When Sn3Ge3SeS3Te2 in Cm is calculated with DFT-HSE06 (remark: doubtful: it includes the strain energy of another functional's geometry), the energy of mixing from Sn3Ge3Se4Te2 and Sn3Ge3S4Te2 in the Cm structure is 7.255 meV/atom. When a (100) slab of Nb3MoCN2 in Immm (8.7 Å thin film) is calculated with DFT-PBEsol, the work function is 3.45 eV.